DFT results

Within r2SCAN+rVV10, triclinic AgAuO·H$_2$O (space group #1) (spin-unpolarized) is found to have a V/N of 10.7 Å^3/atom. triclinic Co$_2$N$_5$TaZr$_2$ (space group #1) was studied in r²SCAN (remark: the magnetic order is undecided), where its maximum local magnetic moment equals 2.04 μB, its volume magnetization μ$_{0M}$ equals 0.18 T and its abs((N_↑ − N_↓)/(N_↑ + N_↓)) at E$_F$ equals 50 %. Within r²SCAN, hexagonal B$_4$GdV (space group #191) (remark: the magnetic order is undecided) is found to have a maximum local magnetic moment of 7.01 μB, a volume magnetization μ$_{0M}$ of 0.00 T, an abs((N_↑ − N_↓)/(N_↑ + N_↓)) at E$_F$ of 0.00 % and a ferromagnetic stabilization energy relative to the lowest competing magnetic order of 0.0 meV per magnetic atom. A (201)-oriented surface of cubic NbSn (space group #198) was studied in r²SCAN, where its surface energy γ equals 1.39 J m⁻².